ordered In₀.₅Al₀.₂₅Ga₀.₂₅N (Pm, #6) (1 + 1 superlattice) was studied in PBEsol, where its mean bond length at the Ga site for 4-fold coordination equals 1.957 Å and its mean bond length at the Al site for 4-fold coordination equals 1.915 Å.